DFT results

Task: estimate the r²SCAN+rVV10//rev-vdW-DF2 result for the reaction 3 MoO2Br2(g) + 4 NH3(g) → Mo(s) + 2 MoOBr3(g) + 2 H2(g) + 2 N2(g) + 4 H2O(g) (remark: this method missed its lab check, putting depositions too far uphill).
Answer: electronic energy of reaction 3.84 eV, reaction Gibbs energy at 200 °C with all gaseous species at partial pressures of 1 bar 1.27 eV, reaction Gibbs energy at 300 °C with all gaseous species at partial pressures of 1 bar 0.84 eV and reaction Gibbs energy at 400 °C with all gaseous species at partial pressures of 1 bar 0.40 eV